DFT results

Formula, Symmetry, Case, Theory, Remark, Formation enthalpy [eV per atom]
MgWRh2, P4/mmm, -, MS-PBEl, doubtful: it includes the strain energy of another functional's geometry, -0.34
HgTl, Pm-3m, -, PET-OMat-S (machine-learned potential), -, -0.03
Ga2TeSe, "P3m1, trigonal", "two-dimensional structure, 1L", PET-OMat-S+D3(BJ) (machine-learned potential), -, -0.34
MgSc2Zn, "P4/mmm, tetragonal", -, PET-OMAD-S (machine-learned potential), -, -0.21
RuIr, "I41/amd, tetragonal", -, PBEsol, -, -0.02
Ag4TeSeS6, P1, -, TPSS, doubtful: it includes the strain energy of another functional's geometry, 0.07
La2FeSnO6, R-3, -, r2SCAN+rVV10, not the ground state; doubtful: it includes the strain energy of another functional's geometry, -2.77
RhNi2Pt2, "C2/m, monoclinic", -, MACE-MPA-0 (machine-learned potential), -, -0.04
Ba2PtSi, R3m, -, BEEF-vdW, doubtful: it includes the strain energy of another functional's geometry, -0.67
TaTiNb16, "C2/m, monoclinic", -, PET-MAD-S 1.6 (machine-learned potential), -, 0.00
ScZn2, "P63/mmc, hexagonal", -, vdW-DF-C09, doubtful: it includes the strain energy of another functional's geometry, -0.40
Nb6Si3S3Te2Se, "P31m, trigonal", -, r2SCAN+D3(BJ), -, -0.66
MnAlTe4, "P2/m, monoclinic", "two-dimensional structure, 1L", optB88-vdW, doubtful: it includes the strain energy of another functional's geometry, -0.13
RbSc2F7, "Cmmm, orthorhombic", -, r2SCAN, -, -4.08
Y2HfGa2, "P4/mbm, tetragonal", -, r2SCAN+SOC, doubtful: it includes the strain energy of another functional's geometry, -0.54
Ca4H6BrCl, "C2/m, monoclinic", -, LDA, doubtful: it includes the strain energy of another functional's geometry, -1.19